Q: What does PBEsol + transition-state theory with r2SCAN vibrations give for Si2W (I4/mmm) (0.2 at.% W-rich) (remark: the same calculation in r2SCAN missed its lab check on diffusion in compounds; may not be converged with the cell's size; a lower path may exist)?
A: The Ea of Si net-transport diffusivity (not tracer) at 300 °C, ∥ c is 1.91 eV, the log10 D_Si (cm²/s) at 100 °C, ∥ c, net transport, not tracer is -28.1, the log10 D_Si (cm²/s) at 300 °C, ∥ c, net transport, not tracer is -19.1 and the log10 D_Si (cm²/s) at 400 °C, ∥ c, net transport, not tracer is -16.6.